Calculated properties

rev-vdW-DF2 run on Rh(acac)(CO)₂ adsorbed on Al-precovered Rh(211) (5.6 Al/nm²), 1.78 nm² cell, acac: acetylacetonate (remark: it may split as it lands) finished: sum of net atomic Bader charges over the adsorbate = -2.08 e, adsorbate-induced work function change = -0.32 eV, upper end of the adsorbate's harmonic vibrational spectrum = 3080 1/cm
r2SCAN+rVV10 run on a-SiO₂ terminated by OH at an areal density of 4.1 nm⁻², band of the antisymmetric Si-O stretch of O bonded to two Si (mixed with the O-C stretch of CH3 bonded to O; one mode per cell) at the reacting site after the step O-H* + Si(nPr)(OMe)3 → O-Si(OMe)3* + C3H8, 1.5 nm² cell (remark: such values missed their lab check in r2SCAN+rVV10; one small patch, and a learned potential made the glass; the product may have lower forms) finished: harmonic normal-mode frequency = 1136 1/cm, ω_harm (D in place of H) = 1151 1/cm
HSE06 on r2SCAN geometries run on amorphous In-Ga-Zn oxide (In:Ga:Zn = 3:2:1), O atom (bonded to 4 In at 2.17 to 2.23 Å), defect-free, quenched sample 8 (remark: such values missed their lab check; a learned potential made the glass) finished: ¹⁷O quadrupolar coupling constant C_Q = -2.23 MHz
r2SCAN + one-dimensional multiphonon theory with HSE06 coupling run on diamond cubic Si [Fd-3m], Au on Si's site next to interstitial Na, net spin 1 μB at charge +1 and 0 μB at charge 0 (remark: the spin is unsure; from an extrapolated curve; such values missed their lab check badly, and real capture can be far faster) finished: σp (direct multiphonon, 300 K, q = 0) = 2.6e-14 cm²
r2SCAN+rVV10//rev-vdW-DF2 run on reaction Ta((CH3)3CN)(N(CH3)2)2(NH)* + H* → Ta((CH3)3CN)(N(CH3)2)(NH)* + HN(CH3)2* on N-terminated ε-TaN(10-11) (remark: this method puts whole depositions too far uphill) finished: surface reaction energy ΔE, each adsorbate in its own cell = -0.42 eV
PW6B95-D3(BJ)//ωB97X-D3(BJ) run on the gas-phase protolysis Si(CH3)4 + HI → SiI(CH3)3 + CH4 finished: heat of reaction ΔH at 298 K = -102.4 kJ mol⁻¹
DFT-r2SCAN run on glassy Ga₂O₃, O atom (bonded to 3 Ga; 3.89 Å from the defect) at interstitial H (charge +1; as a hydroxyl; nearest metals Ga at 2.4 Å, Ga at 2.5 Å, Ga at 2.8 Å, Ga at 3.0 Å and Ga at 3.1 Å) (remark: not checked against measurements; a learned potential made the glass; includes a lasting rearrangement of the glass; without the cell's charged background, about 0.2 eV higher per unit of positive charge; with the core hole its sign may differ) finished: initial-state O 1s core-level binding energy shift relative to the O average in the defect-free film = 0.12 eV, initial-state O 1s core-level binding energy shift relative to the same atom in the defect-free structure = -0.02 eV
RPBE ΔSCF on r2SCAN+rVV10 geometries run on bare TiN(100), surface Ti atom (bonded to 5 N, and to Si of the adsorbate; level with the adsorbate-free surface's top heavy atom) beside the adsorbed product of the step SiH4 → SiH3* + H*, coverage 0.86 per nm² (remark: its lab check passed, but had no case like this; the program warned about the relaxation's electronic state; the product may have lower forms) finished: Ti 2p3/2 CLS relative to the substrate component = 0.08 eV
rev-vdW-DF2 run on AlI₃(ads) on (Al,Co)-terminated CoAl(110) with CH₂CHCH₂(ads) already present at 3.3 nm⁻², 0.91 nm² cell (remark: this method missed its lab check on clean surfaces; an adsorbate has partly split; it may split as it lands; a ligand has nearly left the adsorbed molecule) finished: ΔΔE_ads vs. clean surface (positive = weaker binding) = 1.53 eV
PBEsol on HSE06 geometries run on orthorhombic HfO₂ [Pca2₁, orthorhombic], titanium–vacancy defect pair (Ti_Hf–V_O), charge -1, spin 1/2, on the O site with 4 Hf at a mean 2.18 Å, about C1 symmetry, nucleus: Ti with 6 O at 1.99 to 2.56 Å, part of the defect and with the most spin (remark: transition-metal guests' couplings missed their lab check; much of the isotropic part may be the PAW potential's error; the electron may be partly the host's own; the orbital term is left out, and may be large) finished: ⁴⁷Ti isotropic hyperfine coupling constant = 26.1 MHz
harmonic transition-state theory on r2SCAN+rVV10//rev-vdW-DF2 run on elementary step Hf(NH₂)F* → Hf(NH₂)* + F* at the Hf/N-terminated (100) surface of HfN (remark: the same calculation in rev-vdW-DF2 missed its lab check on barriers) finished: log10(kf/s⁻¹) at 200 °C = -5.4, log10(kf/s⁻¹) at 300 °C = -2.2, log10(kf/s⁻¹) at 400 °C = 0.0, 300 °C reverse rate constant per site at unit coverages, log10(k/s⁻¹) = 5.2
r2SCAN+rVV10//rev-vdW-DF2 run on Si₂H₆* dissociation into SiH₃SiH₂* + H* on the Mo(110) surface at an acac coverage of 2.3 nm⁻², 1.75 nm² cell, acac: acetylacetonate (remark: the same calculation in rev-vdW-DF2 missed its lab check on clean surfaces' barriers; an adsorbed state may be short-lived; the layer has a lower arrangement that the search missed; further bonds break past the saddle; the top lies below the separated reactants or products) finished: reverse barrier height, Eb,rev, from products at infinite separation on the surface = 1.45 eV